When KAg2SbBr8 in P-1 is calculated with r2SCAN+rVV10, the number of electrons in occupied 5p states per Sb atom is 2.3, the number of electrons in occupied 4p states per Br atom is 5.4 and the occupied Br 4p band center relative to the Fermi level is -2.46 eV.

We ran DFT-r2SCAN on Y$_3$Pd$_2$Zn in P$\bar{3}$m1 and found that its number of electrons in occupied 4d states per Y atom is 2.1, its occupied Y 4d band center relative to the Fermi level is -2.12 eV, its number of electrons in occupied 4d states per Pd atom is 9.3, its occupied Pd 4d band center relative to the Fermi level is -3.34 eV, its number of electrons in occupied 3d states per Zn atom is 9.9 and its occupied Zn 3d band center relative to the Fermi level is -7.35 eV.

When CeCuInS3 in Cmcm is calculated with DFT-r2SCAN, the number of electrons in occupied 5d states per Ce atom is 2.2, the number of electrons in occupied 4f states per Ce atom is 1.0, the cerium 4f band centre (filled states only, valence band top at zero) is -1.28 eV, the number of electrons in occupied 3d states per Cu atom is 9.6, the copper 3d band centre (filled states only, valence band top at zero) is -2.31 eV and the number of electrons in occupied 5s states per In atom is 1.9.

We ran r2SCAN+U on La2Cu(SeO3)4 in P21/c and found that its number of electrons in occupied 4p states per Se atom is 2.1, its selenium 4p band centre (filled states only, valence band top at zero) is -4.68 eV, its number of electrons in occupied 2p states per O atom is 4.8 and its oxygen 2p band centre (filled states only, valence band top at zero) is -2.56 eV.

When NbSnSb in Fmmm is calculated with DFT-r2SCAN, the number of electrons in occupied 4d states per Nb atom is 4.4, the occupied Nb 4d band center relative to the Fermi level is -2.36 eV, the number of electrons in occupied 5s states per Sn atom is 1.4, the occupied Sn 5s band center relative to the Fermi level is -7.30 eV, the number of electrons in occupied 5p states per Sn atom is 2.6 and the occupied Sn 5p band center relative to the Fermi level is -3.01 eV.

We ran DFT-r2SCAN on PON in Cc and found that its number of electrons in occupied 3p states per P atom is 1.3, its phosphorus 3p band centre (filled states only, valence band top at zero) is -7.32 eV, its number of electrons in occupied 2p states per O atom is 4.8, its oxygen 2p band centre (filled states only, valence band top at zero) is -5.14 eV, its number of electrons in occupied 2p states per N atom is 4.4 and its nitrogen 2p band centre (filled states only, valence band top at zero) is -2.96 eV.

We ran DFT-r2SCAN on NaBaZrF$_7$ in Pnma and found that its number of electrons in occupied 5p states per Ba atom is 6.0, its barium 5p band centre (filled states only, valence band top at zero) is -8.47 eV, its number of electrons in occupied 4d states per Zr atom is 1.5, its zirconium 4d band centre (filled states only, valence band top at zero) is -2.77 eV, its number of electrons in occupied 2p states per F atom is 5.7 and its fluorine 2p band centre (filled states only, valence band top at zero) is -1.55 eV.

When Zr$_4$Sn in Imma is calculated with DFT-r2SCAN, the number of electrons in occupied 4d states per Zr atom is 3.2, the occupied Zr 4d band center relative to the Fermi level is -1.40 eV, the number of electrons in occupied 5s states per Sn atom is 1.3, the occupied Sn 5s band center relative to the Fermi level is -8.01 eV, the number of electrons in occupied 5p states per Sn atom is 3.0 and the occupied Sn 5p band center relative to the Fermi level is -2.92 eV.